Computed values

formula; symmetry; system; functional; remark; result
wurtzite GaN; -; (Ca_Ga–Al_Ga) defect complex, charge +1, spin 1, about C1 symmetry, nucleus: Ga with 4 N at 1.92 to 1.96 Å, 4.05 Å from the atom with the most spin; r2SCAN on HSE06 geometries; -; "⁶⁹Ga quadrupolar coupling constant CQ 15.9 MHz; net spin within the atom's Voronoi cell -0.007 electrons"
Al-N bond breaking by HBr(aq) in AlN modeled as an Al(OH)₂(H₂O)-NH₂ cluster; -; 3 further explicit waters, etchant at 1 mol/L, its parts already together, a path on which the metal first binds the new group; ωB97M-V/C-PCM//B3LYP-D4; "this method missed its lab check; includes the metal's uptake of water; the metal may hold too few waters"; "reactant-complex free energy at 25 °C, referenced to the free reactants -32.2 kJ/mol; Gibbs free energy of the first transition state (Al-Br bond formation and H transfer) relative to the separated reactants at 25 °C -16.3 kJ/mol; Gibbs free energy of the intermediate (bond intact, new non-water ligand on the metal) relative to the separated reactants at 25 °C -19.2 kJ/mol; ΔG_TS2 relative to the free reactants (Al-N breaking, T = 25 °C) 23.9 kJ/mol; G(product complex) − G(separated reactants) at 25 °C -30.9 kJ/mol"
cubic TiC; Fm3̄m, No. 225; V_C–S complex, S next to 6 Ti; RPBE on rescaled r2SCAN geometries; "not checked against measurements; the lowest interstitial has a host atom off its site, which may take a high barrier to reach; in the undisturbed crystal it would dissolve less, bind to vacancies much more strongly and perhaps move faster"; "ZPE-uncorrected E_bind(S_i–vacancy) with attraction taken as positive 3.56 eV; vacancy trap binding energy for the sulfur interstitial (attraction positive, r2SCAN ZPVE included) 3.56 eV"
hydroxylated m-ZrO₂(001) at a bridging OH coverage of 7.5 nm⁻²; -; "surface O atom (bonded to H and 2 Zr, and to Hf of the adsorbate; 0.2 Å above the adsorbate-free surface's top heavy atom) beside the adsorbed product of the step O-Hf(NMe2)3* + H2O → O-Hf(NMe2)2(OH)* + HNMe2 (earlier: Hf(NMe2)4 binds at O-H and loses NMe2 as HNMe2), coverage 0.93 per nm²"; r2SCAN+rVV10; the product may have lower forms; "length of the O–H bond 0.96 Å; min. O-Zr bond distance 2.20 Å; maximum O–Zr bond length 2.50 Å; O(surface)-Hf(adsorbate) bond distance 2.18 Å"
AlN:O (P6₃mc) with [O] = 6.7×10²⁰ cm⁻³ (1.39% of N sites); -; periodic array of neutral dopants, at the undoped r2SCAN lattice, no spin-orbit coupling; LAK on r2SCAN geometries; not checked against measurements; "ΔE_VBM (doped minus undoped, host cores aligned) -0.027 eV; spectral weight retained by the valence band edge 98 %; projection of the VBM state onto O 0.2 %; ΔEC on doping (host-core aligned) -0.196 eV; unfolded spectral weight of the conduction band minimum 87 %; O contribution to the conduction band minimum 4.0 %"
C doping on the O site in an amorphous Al₂O₃ capacitor stack with Ru(0001) electrodes on both sides; -; 8.7 Å from the electrode's outer plane at interface 1, in the amorphous Al2O3, at a site bonded to 3 Al, 10.5×10¹³ per cm²; r²SCAN; "one site in one model; the defect moves or rebonds away from this site; includes another atom's leaving its site"; "charge state at the electrode Fermi level 0.00 e; defect-induced gain in Bader electrons of the electrode 0.06; carbon Bader charge -1.79 e; d(C–O), shortest bond of the C atom 1.580 Å"
amorphous In-Ga-Zn-O (In:Ga:Zn = 1:1:2); -; "O atom (bonded to 1 In and 2 Zn; 2.28 Å from the defect) at an O vacancy (charge +2; the missing O was bonded to 2 In and 2 Zn; nearest metals Zn at 2.3 Å, In at 2.3 Å, In at 2.4 Å, Zn at 2.9 Å and Zn at 3.2 Å)"; r²SCAN; "not checked against measurements; a learned potential made the glass; includes a lasting rearrangement of the glass; without the cell's charged background, about 0.2 eV higher per unit of positive charge; with the core hole its sign may differ"; "initial-state O 1s core-level shift (CLS) from the mean O binding energy in the defect-free film -0.13 eV; O 1s binding energy shift without final-state effects, relative to the same atom in the absence of the defect 0.77 eV"
cubic NbC; Fm3̄m, No. 225; Ge_Nb; optB86b-vdW on r2SCAN geometries; not checked against measurements; heat of solution of germanium (references: bulk Ge and bulk Nb) 4.51 eV
amorphous gallium zinc oxide with an atomic Ga:Zn ratio of 1:5; -; "O atom (bonded to 4 Zn; 2.77 Å from the defect) at interstitial H (charge -1; as a hydroxyl; nearest metals Zn at 2.2 Å, Zn at 2.4 Å, Zn at 2.4 Å, Zn at 2.4 Å and Zn at 2.8 Å)"; LAK on r2SCAN geometries; "such values missed their lab check; a learned potential made the glass; it may ionize in a larger cell; metals trap two of the electrons, and in HSE06 such forms are almost never as stable as charge +1; includes a lasting rearrangement of the glass; the sign means little, as η is near 1"; C_Q (e²qQ/h) of ¹⁷O 1.39 MHz
Co(0001) (clean surface); -; "surface Co atom (bonded to 9 Co, and to In of the adsorbate; level with the adsorbate-free surface's top heavy atom; one of 2 alike) beside reacted InCl3 (split into In (on Co) and 3 × Cl (on Co)), coverage 1.19 per nm²"; PBEsol ΔSCF on r2SCAN+rVV10 geometries; "its lab check passed, but had no case like this; other products may be lower; about the mean of a spin-split line"; Co 2p3/2 binding energy shift relative to the substrate peak -0.13 eV
reaction TaBr₅* → TaBr₄* + Br* on Si-terminated TaSi₂(101̄2) precovered with 6.5 Br per nm²; -; 1.53 nm² cell; rev-vdW-DF2; "this method missed its lab check on clean surfaces' barriers; only an estimate, as no saddle converged"; "activation energy from the adsorbed reactant 1.44 eV; apparent activation energy relative to the gas-phase reactant 0.96 eV"
hydroxylated cubic bixbyite In₂O₃(111) with 3.4 bridging OH groups per nm²; -; reaction O-H* + GaCl3 → O-GaCl2* + HCl (first ligand exchange), 1.78 nm² cell; RPBE//r2SCAN+rVV10; not checked against measurements; binding energy before reaction (negative if bound) -1.22 eV